Calculated properties

KYCu2Sb2 [P-3m1]
functional: r²SCAN+rVV10
absorption of a small sphere in water (400 to 700 nm): 13 μm²/μm³
absorption of a small sphere in water (700 to 1350 nm): 1.8 μm²/μm³

Zr12Al3Sb [Pmmm]
functional: r²SCAN
states at the Fermi level per eV per atom of its element (Zr 4d): 1.06
states at the Fermi level per eV per atom of its element (Al 3p): 0.27
states at the Fermi level per eV per atom of its element (Sb 5s): 0.040
states at the Fermi level per eV per atom of its element (Sb 5p): 0.25

CsYFeCl6 [C2]
functional: r²SCAN+U+rVV10
electron density of states mass: 10 m_e
effective density of conduction states at 300 K: 8.1e+20 per cm³
distance to the next conduction band of its spin: 0.18 eV
distance to the conduction bottom of the other spin: 1.00 eV
hole mass: 37 m_e
hole density of states mass: 13 m_e

Hf4Ru3Cu [Pmmm]
functional: r²SCAN
colour CIELAB (L*): 77
colour CIELAB (a*): 1
colour CIELAB (b*): 8
colour CIELAB (C*): 8